Calculated properties

Q: What does r2SCAN give for the lanthanum bismuth arsenide La2BiAs (No. 123) (at 1 GPa)?
A: The length of lattice vector a is 4.528 angstrom, the lattice parameter c is 6.409 angstrom, the theoretical density is 7.097 g/cm³, the mean nearest-neighbor separation is 3.202 angstrom, the minimum distance from As to its nearest neighbors is 3.202 angstrom and the largest As–ligand distance in the first coordination shell is 3.204 angstrom.

Task: estimate the optB86b-vdW result for the nickel silver tin antimonide Ni3AgSn2Sb (No. 8) (-3% equibiaxial strain in (100)).
Answer: electronic DOS in a window of about ±0.2 eV centered on the Fermi energy 0.486 states/eV per atom